Relaxed structures from a DFT study of interstitial Zn near the interface of amorphous HfO2 on amorphous InGaZn4O7

They can include metastable forms and reference structures, such as a clean host or a free molecule. Learned potentials proposed many of the starting structures, and made any amorphous part.

A periodic cell (Ga11Hf40In11O157Zn44), relaxed in r2SCAN:
263
Lattice="11 0 0 0 11 0 0 0 26.5684" pbc="T T T"
O 4.444 8.462 0.092
O 0.128 7.378 0.616
O 2.929 6.334 0.655
O 6.847 9.048 0.846
In 1.403 2.53 0.899
Zn 8.178 6.072 0.891
O 9.663 9.596 0.893
Zn 5.585 1.706 1.109
Zn 0.151 10.776 1.109
O 6.293 5.356 1.237
O 1.933 9.966 1.175
Zn 2.822 8.265 1.346
O 1.071 4.467 1.536
O 5.105 10.887 1.539
In 7.925 10.583 1.63
Zn 4.558 5.989 1.9
O 10.866 1.503 2.107
Zn 10.124 8.01 2.199
Zn 3.3 10.962 2.182
O 2.623 1.817 2.428
O 5.383 3.08 2.401
Zn 5.736 8.82 2.423
O 8.566 6.957 2.571
O 7.835 1.286 2.711
O 8.891 4.002 2.738
Zn 6.918 4.146 2.704
O 4.231 7.75 2.806
Ga 9.333 2.266 2.925
Zn 1.57 5.154 3.205
O 3.557 5.354 3.557
O 7.015 9.762 3.603
In 3.8 3.148 3.689
Zn 1.049 1.816 3.759
O 0.194 6.399 3.766
O 10.274 9.117 3.934
O 3.945 10.661 4.045
In 9.081 5.652 4.111
Zn 5.82 0.198 4.235
O 1.816 3.481 4.457
O 2.229 8.333 4.539
O 10.082 1.847 4.638
O 7.077 4.844 4.583
Ga 3.652 6.998 4.557
Zn 8.226 8.828 4.743
Ga 0.449 7.896 4.774
Zn 10.218 10.898 4.755
O 5.105 2.058 4.988
O 1.283 0.238 5.119
Ga 2.765 9.992 5.198
Zn 6.435 3.332 5.507
O 8.3 7.156 5.657
O 5.084 7.369 5.655
Zn 1.07 4.686 5.872
O 10.055 4.927 5.893
Zn 6.539 6.112 6.048
O 8.911 10.315 6.106
Zn 9.615 3.043 6.186
O 2.43 6.078 6.225
O 6.043 10.817 6.316
Ga 1.209 1.349 6.637
O 0.131 7.916 6.582
Zn 4.707 1.268 6.702
Zn 5.399 8.962 6.703
O 7.811 2.386 6.751
Ga 7.702 0.469 6.923
O 0.538 3.01 6.945
O 5.392 4.501 6.884
O 3.324 9.43 6.902
In 9.497 6.547 7.328
O 2.889 1.084 7.366
Zn 10.297 9.547 7.415
Zn 3.731 5.277 7.458
Zn 2.031 7.656 7.536
O 0.065 0.345 7.691
O 7.676 5.493 7.985
O 6.375 8.327 8.319
In 6.603 3.636 8.429
O 5.256 1.988 8.461
Ga 2.697 10.447 8.464
O 7.719 0.243 8.736
Zn 0.695 3.893 8.728
O 10.737 5.575 8.743
O 3.503 6.896 8.832
O 9.43 8.374 8.757
O 1.429 9.12 8.797
O 2.66 4.138 8.879
Zn 3.361 2.343 9.186
Ga 0.259 0.935 9.438
Zn 4.669 8.345 9.42
Zn 5.773 0.53 9.605
In 6.777 6.446 9.596
O 4.219 10.236 9.593
O 2.07 0.779 9.809
O 10.705 2.609 9.812
In 7.735 9.329 9.792
O 5.381 4.886 10.035
In 10.975 8.947 10.338
Zn 8.292 1.337 10.436
O 7.394 3.103 10.412
In 3.325 5.508 10.441
O 10.125 10.89 10.392
Ga 10.31 5.915 10.472
O 6.082 7.987 10.833
O 8.459 6.116 10.889
O 4.11 2.089 11.03
O 0.563 7.111 11.093
O 6.923 10.977 11.09
Zn 5.605 3.35 11.38
O 8.963 8.863 11.501
In 3.356 10.982 11.527
Zn 8.439 4.26 11.645
O 10.438 4.549 11.729
Zn 10.78 2.623 11.771
O 1.613 9.784 11.911
O 2.313 4.596 12.064
O 3.74 6.887 12.086
Zn 2.093 7.945 12.198
O 9.097 1.597 12.316
Zn 9.42 10.624 12.257
Zn 2.767 2.67 12.371
Ga 5.2 7.939 12.549
Zn 8.341 7.38 12.561
O 4.737 9.722 12.575
O 1.053 1.804 12.93
Zn 6.391 10.784 12.944
Zn 0.575 5.449 13.077
O 5.169 4.013 13.18
O 6.572 7.033 13.416
O 3.754 0.917 13.461
O 8.194 4.099 13.569
Zn 3.496 5.119 13.611
Zn 1.064 10.84 13.679
O 6.555 1.615 13.79
O 1.413 7.103 13.796
Ga 8.289 2.271 13.899
O 9.565 6.651 13.911
O 10.224 9.956 13.877
Zn 6.503 5.093 13.99
O 7.201 9.597 14.274
O 2.971 3.193 14.367
Zn 10.765 8.11 14.362
O 10.935 4.25 14.612
Zn 4.086 10.239 14.598
Hf 4.819 2.236 14.682
O 4.53 8.206 14.746
Hf 1.143 2.673 14.948
O 2.194 9.686 14.874
O 9.337 1.526 15.216
Hf 9.288 5.218 15.355
O 3.147 5.737 15.439
Hf 8.767 10.35 15.378
Hf 2.593 7.687 15.455
Hf 6.533 7.861 15.522
O 1.013 0.832 15.552
O 7.291 5.906 15.613
O 4.759 0.693 16.033
O 5.127 3.747 16.086
O 8.469 8.373 16.149
O 8.153 3.734 16.24
O 0.658 7.912 16.187
O 7.515 0.48 16.528
O 10.281 9.99 16.605
O 1.825 3.312 16.751
Hf 1.337 10.283 16.856
O 5.443 6.604 17.025
O 5.888 9.138 16.996
Hf 3.417 4.587 17.124
O 9.811 6.028 17.124
O 2.919 8.795 17.204
Hf 8.701 2.063 17.309
Hf 6.633 4.768 17.417
Hf 10.098 8.055 17.481
Hf 5.848 0.108 17.658
O 1.978 0.719 18.04
O 10.224 3.498 18.004
Hf 4.514 7.96 18.173
O 10.211 1.024 18.26
O 2.98 6.235 18.26
Hf 0.933 2.321 18.479
O 7.325 3.028 18.469
O 4.941 4.339 18.543
O 0.358 9.408 18.644
O 7.741 5.925 18.817
O 7.61 0.505 18.977
O 8.765 8.733 18.966
O 4.787 9.889 18.98
O 2.448 3.769 19.078
O 5.02 1.507 19.154
Hf 9.674 5.128 19.173
O 0.265 6.851 19.298
Hf 9.417 10.689 19.61
O 5.63 7.424 19.821
Hf 1.881 5.661 19.987
Hf 4.214 3.208 20.075
Hf 7.691 7.601 20.238
Hf 7.34 2.115 20.433
O 0.213 4.452 20.387
Hf 1.1 8.774 20.36
O 0.757 1.866 20.457
O 8.782 3.767 20.512
O 2.766 7.547 20.62
O 2.439 10.305 20.615
Hf 4.396 10.991 20.559
O 9.143 1.281 20.869
O 9.107 6.443 20.993
O 5.896 3.471 21.12
O 10.94 10.349 21.056
O 3.396 4.875 21.235
O 6.254 0.525 21.327
O 3.429 1.648 21.335
O 8.412 9.629 21.34
Hf 10.298 2.907 21.521
Hf 4.695 7.441 21.668
Hf 1.631 0.71 21.909
O 4.768 9.492 21.908
O 6.766 7.995 22.105
O 0.043 8.093 22.115
O 1.211 5.931 22.306
O 5.706 5.921 22.545
Hf 6.7 10.052 22.618
O 7.678 2.526 22.722
O 1.404 3.052 22.721
Hf 9.998 6.173 22.786
Hf 9.948 9.875 22.841
O 10.78 1.009 22.949
Hf 6.361 4.102 23.034
Hf 2.585 4.561 23.079
O 1.746 9.817 23.154
O 10.232 4.066 23.291
O 3.583 7.327 23.362
O 8.099 5.438 23.532
Hf 1.59 7.719 23.499
O 4.366 3.515 23.571
O 8.981 8.01 23.63
O 8.315 10.794 23.715
O 5.791 0.687 24.039
O 2.281 1.161 23.992
Hf 7.039 7.122 24.109
O 6.169 8.981 24.435
Hf 0.331 2.309 24.455
Hf 7.723 1.533 24.594
Hf 4.184 1.705 24.588
O 10.997 6.782 24.583
O 2.295 5.721 24.766
O 10.762 9.669 24.78
O 6.906 3.45 25.005
Zn 8.923 4.24 25.015
O 9.473 2.269 25.221
O 5.554 6.023 25.163
Hf 1.885 10.392 25.176
O 2.178 8.383 25.329
Hf 3.827 6.996 25.478
O 1.291 3.593 25.64
O 3.782 10.928 25.638
Hf 9.858 8.143 25.74
O 8.089 7.219 25.87
O 0.819 0.927 26.105
Hf 5.613 10.021 26.132
O 4.499 2.67 26.274
Zn 5.668 4.302 26.277
O 7.047 0.688 26.405
O 9.798 5.129 26.436
Hf 0.807 5.572 26.412

A periodic cell (Ga22Hf80In22O314Zn89, charge +2), relaxed in HSE06:
527
Lattice="11 11 0 -11 11 0 0 0 26.5684" pbc="T T T"
O 4.464 8.495 0.097
O -6.637 8.555 0.113
O 2.947 6.427 0.639
O -0.054 7.098 0.558
O 2.897 17.357 0.571
O 0.119 18.247 0.559
In 1.497 2.507 0.824
O -4.274 8.909 0.918
O -1.318 9.467 0.912
In 1.253 13.571 0.94
O -1.332 20.523 0.922
O 6.771 8.937 1.022
Zn 0.101 10.76 1.045
Zn -3.729 18.068 1.008
Zn 0.121 21.808 1.011
Zn -3.693 7.039 1.091
O 1.918 9.985 1.137
O -4.884 5.484 1.287
Zn -8.256 8.296 1.323
Zn 5.786 12.742 1.292
O -4.867 16.517 1.319
O 1.28 4.458 1.434
Zn 2.88 8.345 1.363
O -9.179 9.944 1.424
Zn -5.161 12.745 1.442
Zn -1.271 16.161 1.427
O -5.87 10.926 1.52
O 5.119 10.922 1.492
In -3.071 10.432 1.61
In 7.954 10.523 1.615
O 0.825 15.555 1.554
Zn 4.379 17.017 1.926
O -0.147 1.585 2.004
Zn 4.385 6.02 1.981
Zn -7.723 11.011 2.148
Zn 3.271 11.089 2.081
O -0.221 12.492 2.099
Zn -0.87 7.859 2.185
Zn -0.796 19.032 2.182
O 7.778 12.425 2.315
O -2.248 17.683 2.333
O -3.271 12.334 2.399
O 2.543 12.889 2.418
Zn -5.539 9.093 2.494
O -8.381 12.84 2.455
O 5.35 14.151 2.505
Zn 5.49 9.143 2.582
O -5.605 14.197 2.611
O -2.143 4.089 2.681
Zn -4.13 4.293 2.672
Ga -1.715 2.335 2.76
O -2.608 7.196 2.776
O -6.881 7.778 2.825
O -2.125 15.003 2.75
Zn -4.155 15.393 2.754
O 4.163 7.808 2.867
Ga -1.783 13.21 2.887
Zn 1.454 5.157 3.176
Zn 1.483 16.174 3.226
O 3.439 5.399 3.608
O -4.023 9.872 3.581
O 7.009 9.934 3.64
O 3.435 16.386 3.582
Zn 0.97 1.841 3.688
O 0.09 6.478 3.661
In -7.286 14.19 3.732
In 3.724 14.185 3.711
Zn 0.955 12.834 3.773
O 0.099 17.445 3.776
O -0.77 9.142 3.925
O -0.814 20.122 3.947
O -7.052 10.571 4.014
O 3.908 10.618 3.96
In -2.002 5.659 4.116
In -1.994 16.751 4.245
O 1.706 3.515 4.41
Zn -2.829 8.618 4.416
Zn -5.246 11.203 4.384
Zn 5.719 11.248 4.388
O 1.723 14.508 4.442
O -1.049 1.855 4.501
O -3.97 4.853 4.585
Ga 3.558 7.019 4.627
O 2.148 8.359 4.575
O -1.068 12.843 4.589
O -3.92 15.899 4.643
Ga 3.579 18.042 4.573
O 2.147 19.351 4.601
Zn 10.187 10.931 4.74
Ga 0.371 7.922 4.78
Zn -0.869 10.891 4.778
Ga 0.372 18.932 4.811
Zn 8.154 8.977 4.862
O -6.002 13.076 5.043
O 4.995 13.082 5.035
O -9.753 11.291 5.099
O 1.246 11.296 5.108
Ga -8.282 10.019 5.187
Ga 2.711 10.028 5.163
Zn -4.657 14.366 5.517
Zn 6.358 14.357 5.521
O -2.746 18.235 5.649
O -2.76 7.15 5.666
O -5.979 7.396 5.653
O 5.022 7.401 5.682
O -0.985 4.945 5.849
Zn 1.022 4.689 5.873
Zn 1.017 15.687 5.915
O -1.006 15.955 5.929
Zn -4.522 6.135 6.048
Zn -1.438 3.045 6.097
O -2.142 10.396 6.133
O 8.886 10.393 6.13
Zn -4.536 17.154 6.133
O 2.368 6.093 6.205
Zn -1.453 14.051 6.181
O 2.362 17.086 6.257
O 5.992 10.834 6.377
O -5.019 10.852 6.38
Ga 1.173 1.367 6.64
O 0.059 7.919 6.584
O 0.048 18.93 6.606
Zn -5.658 8.972 6.743
Ga 1.176 12.345 6.669
O 7.762 13.408 6.727
Zn 5.263 8.954 6.847
Zn -6.344 12.315 6.775
Zn 4.666 12.306 6.777
O -3.264 13.425 6.757
O 0.471 3.017 6.913
O -7.724 9.483 6.898
O 3.263 9.512 6.879
Ga -3.348 11.506 6.95
O 0.461 13.996 6.934
O -5.67 15.512 6.893
O 5.352 15.531 6.898
Ga 7.651 11.512 6.96
In -1.566 6.552 7.318
Zn -0.84 9.562 7.37
O -8.169 12.112 7.386
O 2.848 12.124 7.4
In -1.566 17.591 7.375
Zn 3.676 5.319 7.475
Zn 3.683 16.305 7.486
Zn -0.74 20.579 7.453
Zn 1.97 7.668 7.558
Zn 1.978 18.67 7.561
O 0.034 0.373 7.693
O 0.083 11.302 7.715
O -3.366 5.513 8.013
O -3.415 16.571 7.966
O -4.684 8.341 8.353
O 6.259 8.338 8.418
In -4.459 14.691 8.448
In 6.561 14.679 8.448
Ga -8.346 10.47 8.475
Ga 2.661 10.463 8.493
O -5.796 13.045 8.51
O 5.243 13.027 8.502
Zn 0.628 3.909 8.712
O -0.323 5.597 8.728
O -1.654 8.39 8.74
Zn 0.64 14.897 8.736
O -0.33 16.576 8.74
O 3.467 6.891 8.768
O 1.44 9.106 8.85
O -3.341 11.269 8.757
O 7.683 11.258 8.757
O -1.639 19.4 8.763
O 1.368 20.156 8.788
O 2.592 4.165 8.914
O 2.609 15.162 8.895
O 3.452 17.92 8.859
Zn -7.702 13.374 9.223
Zn 3.319 13.368 9.213
Ga 0.237 0.952 9.44
Zn -6.374 8.359 9.47
Ga 0.242 11.93 9.451
In -4.248 6.469 9.62
O -6.83 10.257 9.606
O 4.183 10.251 9.628
Zn 5.737 11.538 9.634
Zn -5.279 11.553 9.612
In -4.271 17.512 9.619
Zn 4.551 8.315 9.685
O -0.315 2.621 9.819
In -3.336 9.359 9.807
In 7.695 9.362 9.84
O -8.962 11.795 9.821
O 2.045 11.801 9.819
O -0.312 13.6 9.822
O 5.349 15.917 10.03
O -5.652 15.948 10.051
In -0.131 8.944 10.249
In -0.068 19.973 10.341
In 3.291 5.564 10.428
O -0.905 10.884 10.371
O 10.111 10.915 10.394
Zn -2.765 12.365 10.44
Zn 8.271 12.374 10.441
O -3.659 14.14 10.4
O 7.373 14.141 10.415
In 3.301 16.523 10.45
Ga -0.724 5.933 10.463
Ga -0.71 16.946 10.472
O -2.564 6.122 10.892
O -4.94 7.998 10.854
O 6.226 8.066 10.933
O -2.562 17.13 10.855
O 4.079 13.115 11.038
O 0.557 18.141 11.038
O 0.483 7.169 11.069
O -4.125 11.003 11.094
O 6.927 11.025 11.109
O -6.952 13.123 11.057
Zn -5.453 14.381 11.375
Zn 5.576 14.368 11.372
O -2.09 8.888 11.481
In -7.668 11.004 11.544
In 3.335 11.032 11.547
O -2.008 19.894 11.506
Zn -2.554 4.275 11.648
O 3.736 7.346 11.572
Zn -2.57 15.284 11.609
O -0.535 4.579 11.718
O -0.571 15.574 11.71
Zn -0.234 2.642 11.777
Zn -0.233 13.642 11.782
O -9.403 9.82 11.922
O 1.584 9.925 11.967
Zn 2.018 8.061 12.102
O 2.315 15.619 12.077
O 3.723 17.917 12.072
O 2.415 4.728 12.15
Zn -1.559 10.632 12.236
Zn 2.068 18.967 12.161
Zn 9.432 10.651 12.27
O -1.924 12.609 12.282
O 9.093 12.625 12.318
Zn -8.257 13.72 12.408
Zn 2.756 13.697 12.422
Zn -2.735 18.412 12.51
Zn -2.674 7.397 12.552
Ga -5.822 7.957 12.576
Ga 5.162 8.037 12.592
O -6.289 9.739 12.577
O 4.749 9.841 12.626
Zn -4.632 10.789 12.947
O 1.034 1.857 12.97
Zn 6.422 10.836 12.968
O 1.021 12.89 13.002
Zn 0.569 5.502 13.084
Zn 0.585 16.443 13.062
O -5.862 15.003 13.2
O 5.164 15.037 13.176
O -4.436 7.045 13.418
O 6.513 7.028 13.403
O -7.254 11.936 13.463
O 3.711 12.021 13.462
O -2.824 15.101 13.532
O -2.791 4.127 13.574
Zn 3.503 16.143 13.617
O 1.462 7.171 13.719
Zn -9.941 10.867 13.701
Zn 1.045 10.916 13.711
Zn 3.478 4.983 13.809
O -4.457 12.614 13.803
O 6.568 12.655 13.813
O -1.476 17.675 13.848
O 1.393 18.124 13.759
O -1.408 6.68 13.881
O -0.792 9.99 13.874
Ga -2.734 13.275 13.853
Ga 8.297 13.3 13.894
Zn -4.509 16.097 13.949
O -0.784 20.988 13.909
Zn -4.485 5.106 13.98
Zn -0.221 8.151 14.314
O -3.828 9.604 14.297
O 7.199 9.593 14.281
Zn -0.268 19.11 14.315
O 2.931 3.15 14.427
O 2.972 14.261 14.43
O -0.051 4.298 14.642
O 4.502 8.164 14.623
Zn -6.911 10.258 14.608
Zn 4.067 10.316 14.588
O -0.058 15.283 14.626
O -6.465 8.209 14.718
Hf -6.188 13.212 14.704
Hf 4.822 13.279 14.682
O -8.8 9.73 14.884
O 2.2 9.765 14.913
Hf 1.091 2.671 15.001
Hf 1.161 13.733 15.01
O -1.702 12.526 15.173
O 9.356 12.575 15.21
Hf -1.737 16.255 15.289
Hf -1.699 5.285 15.361
Hf 2.583 7.734 15.398
Hf -2.245 10.34 15.379
Hf 8.767 10.304 15.412
O 3.123 16.78 15.448
Hf 2.583 18.725 15.397
O 3.056 5.762 15.517
Hf 6.527 7.848 15.499
Hf -4.474 7.864 15.522
O -3.713 5.92 15.618
O -10.029 11.833 15.603
O 0.982 11.898 15.622
O -3.746 16.89 15.588
O -6.217 11.677 16.036
O 4.773 11.712 16.003
O 0.649 7.927 16.126
O -2.517 8.362 16.123
O -5.933 14.771 16.058
O 5.127 14.797 16.056
O 0.648 18.951 16.13
O -2.522 19.335 16.109
O -2.819 14.758 16.206
O -2.787 3.793 16.253
O 7.549 11.48 16.532
O -0.72 10.001 16.601
O -3.441 11.459 16.578
O -0.754 20.977 16.699
O 1.809 3.289 16.812
O 1.851 14.339 16.845
Hf -9.688 10.244 16.866
Hf 1.329 10.297 16.867
O -5.609 6.559 17.022
O 5.407 6.584 16.997
O -5.111 9.097 17.023
O 5.852 9.12 16.952
Hf 3.407 15.655 17.12
O -1.216 16.996 17.064
Hf 3.362 4.615 17.186
O -1.167 6.04 17.152
O -8.078 8.747 17.168
O 2.91 8.755 17.177
Hf -2.249 13.084 17.207
Hf 8.745 13.085 17.227
Hf -4.391 4.736 17.383
Hf -4.397 15.721 17.352
Hf -0.888 8.054 17.453
Hf -0.866 18.965 17.477
Hf 5.845 11.073 17.638
Hf -5.136 11.063 17.682
O -0.752 3.512 18.082
O -9.079 11.662 18.098
O 1.964 11.701 18.098
O -0.744 14.495 18.06
Hf -6.506 7.934 18.176
Hf 4.487 7.923 18.164
O -0.849 1.03 18.305
O -0.849 12.019 18.296
O -3.736 13.858 18.32
O 7.24 13.864 18.325
O 3.004 6.233 18.372
O 2.986 17.22 18.359
Hf 0.904 2.285 18.512
Hf 0.907 13.287 18.539
O -6.089 15.277 18.508
O 4.889 15.263 18.517
O 0.359 9.392 18.627
O 0.441 20.252 18.64
O -3.302 16.83 18.741
O -3.304 5.834 18.776
O -2.208 8.66 18.946
O 4.74 9.871 18.946
O -2.215 19.643 18.91
O -6.288 9.889 18.972
O -3.508 11.253 19.043
O 7.486 11.279 18.986
O 2.343 3.803 19.183
Hf -1.43 5.104 19.207
O -5.879 12.487 19.216
O 5.069 12.477 19.201
Hf -1.418 16.09 19.176
O 0.2 17.636 19.202
O 2.3 14.766 19.271
O 0.324 6.861 19.364
Hf -1.626 10.611 19.588
Hf 9.331 10.597 19.565
O -5.351 7.431 19.825
O 5.62 7.402 19.82
Hf 1.853 5.672 20.106
Hf -6.792 14.23 20.085
Hf 4.189 14.204 20.082
Hf 1.815 16.656 20.066
Hf -3.334 18.622 20.23
Hf -3.317 7.662 20.29
Hf -3.778 12.972 20.296
Hf 7.204 12.984 20.281
O -2.362 3.641 20.387
Hf 1.073 8.761 20.362
O -2.357 14.611 20.393
Hf 1.136 19.857 20.419
O 0.619 2.015 20.513
O 0.609 12.939 20.539
O 2.4 10.309 20.633
Hf 4.365 10.939 20.553
Hf -6.608 10.983 20.576
O -0.048 4.671 20.743
O 2.74 7.554 20.697
O -8.573 10.353 20.658
O 2.715 18.545 20.686
O 8.967 12.129 20.826
O -0.103 15.623 20.797
O -2.006 12.123 20.857
O -2.015 17.378 20.933
O -1.993 6.4 20.973
O -0.135 21.357 21.028
O -0.111 10.308 21.067
O -5.084 14.387 21.111
O 5.893 14.368 21.128
O 3.557 4.946 21.215
O -7.644 12.689 21.168
O 3.56 15.95 21.201
O -2.643 9.512 21.32
O 8.363 9.499 21.264
O 3.384 12.63 21.269
O 6.188 11.492 21.384
O -4.821 11.529 21.464
Hf -1.003 2.74 21.571
Hf -1.007 13.753 21.597
Hf -6.273 7.343 21.661
Hf 4.702 7.355 21.669
O -6.234 9.425 21.861
O 4.77 9.416 21.87
Hf 1.601 11.734 21.896
Hf -9.412 11.803 21.864
O 0.013 18.917 21.993
O 6.746 7.93 22.112
O 0.015 8.004 22.094
O -4.267 7.948 22.162
O 1.411 5.908 22.345
O 1.396 16.866 22.283
Hf -0.751 5.894 22.5
Hf -0.799 16.905 22.477
O -5.224 5.846 22.622
O 5.733 5.856 22.644
Hf 6.697 9.99 22.605
Hf -4.372 10.006 22.702
O -3.087 13.537 22.722
O 7.894 13.524 22.704
O 1.7 3.124 22.891
Hf -1.095 9.85 22.864
O 1.65 14.079 22.852
Hf -1.019 20.783 22.854
O -0.166 1.161 22.964
O -9.557 9.704 23.012
O -0.202 12.043 22.963
Hf -4.484 15.028 22.965
Hf 6.523 15.029 22.987
Hf 2.901 4.571 23.129
O 1.711 9.783 23.141
Hf 2.845 15.537 23.064
O -0.691 3.941 23.203
O -0.66 14.921 23.332
O 3.61 7.318 23.39
O -7.35 7.384 23.356
O -2.756 16.431 23.394
Hf 1.623 18.654 23.393
O -2.736 5.423 23.501
Hf 1.592 7.728 23.463
O 8.348 10.797 23.566
O -2.703 10.857 23.605
O -6.411 14.436 23.614
O 4.548 14.439 23.595
O -2.021 19.11 23.674
O -2.124 8.214 23.773
O -8.564 11.901 23.766
O 2.305 12.088 24.003
Hf -3.857 18.062 24.038
Hf -3.88 7.052 24.095
O 5.813 11.628 24.104
O -5.246 11.607 24.272
O 6.189 8.915 24.448
Hf 0.502 2.477 24.503
O -0.003 6.717 24.485
O -4.901 8.885 24.502
Hf 0.426 13.336 24.453
O 0.064 17.707 24.466
Hf 7.823 12.45 24.606
Hf 4.235 12.678 24.645
Hf -3.249 12.469 24.684
O 2.466 16.713 24.7
O 2.481 5.611 24.835
O -0.218 9.675 24.796
O -0.278 20.697 24.829
Zn -1.906 4.133 24.899
Hf -6.934 12.832 24.855
Zn -2.026 15.175 24.879
Hf -9.183 10.404 25.003
O -3.922 14.491 24.965
O 7.072 14.458 24.986
O -1.462 2.123 25.161
O -5.397 6.076 25.227
O 5.649 6.084 25.24
Hf 1.868 10.373 25.174
O -1.456 13.163 25.231
O 2.16 19.399 25.223
O 2.142 8.326 25.327
Hf -7.087 7.114 25.432
Hf 3.92 7.053 25.449
O 2.37 2.896 25.527
Hf -1.141 8.073 25.645
O 3.802 10.883 25.633
Hf -1.087 19.053 25.646
O -0.032 4.124 25.718
O 1.52 14.548 25.708
O -7.34 10.982 25.765
O -2.811 6.99 25.913
O -2.846 18.141 25.861
O 0.82 0.895 26.034
Hf 5.628 10.04 26.077
Hf -5.453 10.134 26.075
O 0.85 11.928 26.126
Zn 5.793 15.334 26.233
O -0.903 15.901 26.191
Hf 1.034 16.59 26.219
O 7.224 11.397 26.318
O 4.788 13.584 26.299
Zn -5.162 15.353 26.264
Hf 1.086 5.642 26.371
O -3.726 11.365 26.357
O -5.982 13.585 26.427
